hexagonal Ti3Sn (under 12 GPa pressure) was studied in LDA, where its calculated band gap equals 0.0 eV. Measurements on CaIr2 (Fd-3m) find a band gap of 0 eV (C15, a metal, no gap). Within LDA, C15 CaIr2 (Fd-3m) is found to have a calculated band gap of 0.0 eV.